| crystal | symmetry | system | experiment | theory | remark | result |
|---|---|---|---|---|---|---|
| MnFe4Co3 | Cmm2 | - | - | PBE | - | longest Fe bond length in the first coordination shell 2.474 Å |
| tungsten telluride | - | two-dimensional crystal | - | PBE | - | vacuum work function 4.44 eV |
| MnPtPdNi intermetallic | Pmmm, #47 | keeping the MnCoPdNi lattice | - | PBE | - | magnetic moment per atom 1.11 μ_B/atom |
| CdV3PbO9 (cadmium vanadium lead oxide) | Cc, #9 | - | - | PBE+U | - | calculated lowest unoccupied minus highest occupied band energy on the Brillouin-zone sampling grid (can exceed the band gap, 0 if smaller than 0.1 eV) 1.59 eV |
| Co3PtNi3 | R3m | - | - | EAM (force field) | - | Voigt–Reuss–Hill shear modulus 63.01 GPa; polycrystalline Young's modulus (Hill) 169.3 GPa; second-order elastic constant C11 285.6 GPa; second-order elastic constant C12 139.6 GPa; second-order elastic constant C13 117.8 GPa; second-order elastic constant C33 298.9 GPa |
| 2H-SiC | P63mc | started as wurtzite | band gap = 3.3 eV (2H, 298 K, indirect, approximate) | HSE06 | - | calculated band gap 3.23 eV |
| KCuCl2 (potassium copper chloride) | P4/mmm, #123 | - | - | PBE | - | formation energy from the elements -0.92 eV/atom |
| Sb2STe2 | R3m, #160 | - | - | PBE+D3 | - | lowest ω_opt(Γ) (< 0 if imaginary) 50.47 1/cm |
| AuLiAl4 | Cccm | - | - | PET-OMat-S (machine-learned potential) | - | mean atomic volume 16.5 Å3/atom |
| hafnium orthosilicate | F-43m, #216 | - | - | PBE | doubtful | unit cell dimension a 8.244 Å; mean distance between the hafnium site and the 4 closest atoms 1.937 Å |
| GdNi4Si2 (gadolinium nickel silicide) | P4_2/mnm, #136 | - | - | PBE+U | - | magnetic moment per atom 1.05 μ_B/atom |
| CoAl3 intermetallic | Pm-3m, #221 | -1.2% [111] uniaxial strain | - | SevenNet-l3i5 (machine-learned potential) | without LO-TO splitting | highest optical phonon frequency at Γ 425 1/cm |